Calculated properties

ZnPb₄S₄Se in #160 by DFT (LDA) (remark: doubtful: it includes the strain energy of another functional's geometry) → formation enthalpy -0.65 eV atom⁻¹
Co2PtNi in P4/mmm by DFT-HSE06 (remark: doubtful: it includes the strain energy of another functional's geometry) → formation enthalpy -0.30 eV atom⁻¹
W₄C₃ in #166 by r2SCAN+SOC → formation enthalpy 0.20 eV atom⁻¹
Cr₂GdGe₂ in #139 by DFT-r2SCAN → formation enthalpy -0.51 eV atom⁻¹
CsRbSnF6 in P312 by DFT (LDA) (remark: doubtful: it includes the strain energy of another functional's geometry) → formation enthalpy -2.89 eV atom⁻¹
Au₂LaSbAs in #129 by DFT-r2SCAN → formation enthalpy -0.64 eV atom⁻¹
Lu₃CaSe₄ in #65 by DFT-r2SCAN → formation enthalpy -1.90 eV atom⁻¹
CoFeSi in #194 by mBEEF (remark: doubtful: it includes the strain energy of another functional's geometry) → formation enthalpy -0.31 eV atom⁻¹
PdCoFeV in #47 by DFT-r2SCAN (remark: doubtful) → formation enthalpy -0.14 eV atom⁻¹
Pb4CdS3Se2 in R3m by vdW-DF (remark: doubtful: it includes the strain energy of another functional's geometry) → formation enthalpy -0.68 eV atom⁻¹
scheelite-type lutetium vanadate by DFT-PBEsol → formation enthalpy -3.05 eV atom⁻¹
Nb5Ir in C2/m by DFT-r2SCAN → formation enthalpy -0.29 eV atom⁻¹
Sn₄Ta₂Sc in #139 by DFT-PBEsol → formation enthalpy 0.01 eV atom⁻¹
Al4B3N3As4 in R3m by PET-MAD-S 1.6 (machine-learned potential) → formation enthalpy -0.13 eV atom⁻¹
TiVSn2S8 in P2/m by rev-vdW-DF2 → formation enthalpy -0.79 eV atom⁻¹
Pb₂SiGe₂ in #160 by DFT-PBEsol → formation enthalpy 0.29 eV atom⁻¹
Nb₂Mg₂O₇ in #12 by DFT-PBEsol → formation enthalpy -2.79 eV atom⁻¹
PdFe₂Ti₃ in #123 by PET-OMat-S (machine-learned potential) → formation enthalpy -0.45 eV atom⁻¹
SnW₂S₅Te in #8 by r2SCAN+D3(BJ) → formation enthalpy -0.50 eV atom⁻¹
C2N2Se4 in P21/c by PET-MAD-S 1.6+D3(BJ) (machine-learned potential) → formation enthalpy 0.39 eV atom⁻¹
Hg₄ZnMgTe₆ in #8 by PET-OMat-S+D3(BJ) (machine-learned potential) → formation enthalpy -0.25 eV atom⁻¹
Ti₅C₃P₂ in #166 by r2SCAN+SOC → formation enthalpy -1.15 eV atom⁻¹
Co₃Ir₃Mo₂ in #187 by DFT-r2SCAN → formation enthalpy -0.16 eV atom⁻¹
AlZr₂B in #166 by DFT-PBEsol → formation enthalpy -0.38 eV atom⁻¹
YCaSeS in #160 by SevenNet-0 (machine-learned potential) → formation enthalpy -1.97 eV atom⁻¹
HgZn₃Se₄ in #42, Aem2 ordering by DFT-r2SCAN → formation enthalpy -0.69 eV atom⁻¹
PuGe3 in P4/mmm by MACE-MPA-0 (machine-learned potential) → formation enthalpy -0.43 eV atom⁻¹
SnIn₅Ru₆ in #65 by DFT-PBEsol → formation enthalpy 0.04 eV atom⁻¹
Hf₂PbBaO₆ in #25 by TPSS (remark: doubtful: it includes the strain energy of another functional's geometry) → formation enthalpy -3.04 eV atom⁻¹
calcium dioxide in #225 by SCAN (remark: doubtful: it includes the strain energy of another functional's geometry) → formation enthalpy -1.40 eV atom⁻¹ [experiment: CaO2 (CaC2 type, I4/mmm): formation enthalpy = -157.5 kcal/mol, or -2.277 eV/atom (298 K)]
Ta3Au2 in I4/mmm by SCAN (remark: doubtful: it includes the strain energy of another functional's geometry) → formation enthalpy -0.24 eV atom⁻¹
FeNi3S4 in P-43m by DFT-r2SCAN (remark: doubtful: it includes the strain energy of another functional's geometry) → formation enthalpy -0.45 eV atom⁻¹